Simulation summary

Pd$_{6}$AgAl$_{2}$ (Fmmm, No. 69) was studied in HSE06, where its cell volume per atom equals 14.9 Å^3/atom.
A neutral Ga-on-Sb antisite defect in GaSb (32-site supercell, μ_Sb at the Sb-rich limit) was studied in MACE-MPA-0 (machine-learned potential), where its energy of formation equals 1.08 eV.
Within r²SCAN, Ni substituting for Pt in Mo6PtAg (Pm-3) (1 in 4) is found to have a unit-cell parameter a of 4.991 Å, a mean dopant–neighbour distance over the 12 closest atoms of 2.732 Å and a volumetric strain based on volume per atom of -0.782 %.
Within LDA, a Ga substitutional on Au (4-fold site) in Ba$_{2}$PdAu$_{3}$Zn$_{4}$ (P$\bar{4}$m2, No. 115) (1-in-12 replacement) (remark: doubtful: it includes the strain energy of another functional's geometry) is found to have a substitution energy of 0.34 eV.
Within r2SCAN+D3(BJ), a sheet of ZrS2 (R-3m) (2 layers) is found to have a directionally averaged hole effective mass (harmonic mean) of 0.286 m₀.
Within MVS, Hf$_{4}$GaAsN$_{2}$ (P$\bar{6}$m2, No. 187) is found to have an electronic DOS in a window of about ±0.2 eV centered on the Fermi energy of 0.290 states/eV per atom.
A (11$\bar{2}$0)-oriented surface of Li$_{2}$UN$_{2}$ (P$\bar{3}$m1, No. 164) (6.9 Å slab) was studied in PBEsol, where its electronic DOS in a window of about ±0.2 eV centered on the Fermi energy equals 0.857 states/eV per atom, its spin polarisation in the vicinity of the Fermi level equals 85.30 % and its largest local magnetic moment (spin contribution) equals 1.274 μB.
The (100) surface of NbW4 (C2/m) (6.5 Å film) was studied in HSE03, where its electronic DOS in a window of about ±0.2 eV centered on the Fermi energy equals 0.858 states/eV per atom.
A (1 0 0)-oriented surface of BaVAs$_{2}$O$_{8}$ (C2/m, No. 12) (12.3 Å slab) was studied in HSE06, where its electronic DOS in a window of about ±0.2 eV centered on the Fermi energy equals 0.119 states/eV per atom, its spin polarisation in the vicinity of the Fermi level equals -100 % and its largest local magnetic moment (spin contribution) equals 0.177 μB.
A (0 1 0)-oriented surface of PtNiGe$_{2}$ (P2$_{1}$/m, No. 11) (5.4 Å slab) was studied in HSE06 (remark: doubtful: it includes the strain energy of another functional's geometry), where its surface energy per unit area equals 1.43 J m-2.
Within optB88-vdW, a Pt substitutional on Rh (next to 12 Rh) in RuRh (P$\bar{3}$m1, No. 164) (Pt doping level: 25%) is found to have an electronic DOS in a window of about ±0.4 eV centered on the Fermi energy of 1.211 states/eV per atom.
Within RS-DDH, KBiSeTe (R3m, No. 160) is found to have a computed largest energy gap near the Fermi level of 1.836 eV and a computed ε(lowest unoccupied) − ε(highest occupied) of 1.836 eV.
Ti$_{3}$Nb$_{3}$Ir$_{2}$ (R32, No. 155) was studied in MS-PBEl, where its electronic DOS in a window of about ±0.4 eV centered on the Fermi energy equals 0.832 states/eV per atom.
A (10$\bar{1}$0)-oriented surface of Ra$_{2}$SrPo$_{3}$ (P$\bar{3}$m1, No. 164) (13.1 Å slab) was studied in r²SCAN (remark: doubtful: the cell's symmetry or starting geometry may have kept it from a lower structure), where its computed energy band gap equals 0.92 eV.
A (1 0 0)-oriented surface of Ag$_{2}$Al$_{2}$SSe$_{3}$ (C2, No. 5) (10.8 Å slab) was studied in r²SCAN, where its EA equals 4.40 eV.
Within HSE06, SrPt$_{2}$ZnGe (I$\bar{4}$m2, No. 119) (remark: doubtful: it includes the strain energy of another functional's geometry) is found to have a heat of formation of -0.77 eV per atom.